the gas-phase ion-pair formation e⁻ + RuCp(SiH3)(CO) → RuCp(SiH3)⁻ + CO⁺ + e⁻ was studied in ωB97M-V//ωB97X-D3(BJ) (remark: not checked against measurements; a ground state's spin is unsure), where its 0 K thermochemical threshold energy equals 15.74 eV.
Within CCSD(T)//ωB97X-D3(BJ), dissociative electron attachment to gas-phase SiH2F2 yielding F⁻ and SiH2F (remark: not checked against measurements) is found to have a 0 K thermochemical threshold energy of 3.51 eV.
the gas-phase dissociative ionization e⁻ + IrMeF3 → IrMeF2⁺ + F + 2 e⁻ was studied in B2GP-PLYP-D3(BJ)//ωB97X-D3(BJ) (remark: not checked against measurements; a ground state's spin is unsure), where its 0 K thermochemical threshold energy equals 12.49 eV.
Within PBE0-D3(BJ)//ωB97X-D3(BJ), the gas-phase dissociative electron attachment e⁻ + n-C3F7OCF=CF2 → CF3CF2CFOCFCF2⁻ + F (parent molecule: perfluoro(propyl vinyl ether)) (remark: not checked against measurements) is found to have a 0 K thermochemical threshold energy of 2.81 eV.
the gas-phase dissociative electron attachment e⁻ + InMe2(OtBu) → InMe2⁻ + OtBu was studied in r2SCAN-D4//ωB97X-D3(BJ) (remark: not checked against measurements), where its 0 K thermochemical threshold energy equals 2.09 eV.
Within r2SCAN-D4//ωB97X-D3(BJ), the gas-phase dissociative ionization e⁻ + CHCl2Br → CCl2Br⁺ + H + 2 e⁻ is found to have a 0 K thermochemical threshold energy of 11.65 eV.
the gas-phase ion-pair formation e⁻ + MnBr(CO)3 → Mn(CO)3⁺ + Br⁻ + e⁻ was studied in ωB97M-V//ωB97X-D3(BJ) (remark: not checked against measurements), where its 0 K thermochemical threshold energy equals 6.55 eV.
the gas-phase ion-pair formation e⁻ + c-C4F7 → c-C4F6⁺ + F⁻ + e⁻ (parent molecule: heptafluorocyclobutyl radical) was studied in B2GP-PLYP-D3(BJ)//ωB97X-D3(BJ) (remark: not checked against measurements), where its 0 K thermochemical threshold energy equals 9.90 eV.